Simulation summary

COS (carbonyl sulphide) in R3m, no. 160, P = 4 GPa / MACE-MPA-0+D3(BJ) (machine-learned potential) / volume: 18.1 Å³/atom